Sc5AgSe6S2 [R3m, rhombohedral]; HSE06; energy of mixing from Sc5AgS8 and Sc5AgSe8 in the F-43m structure: 3.746 meV/atom